{"compound": "Sc3C", "space_group": "R-3c", "method": "r2SCAN", "energy of formation [eV/atom]": -0.4}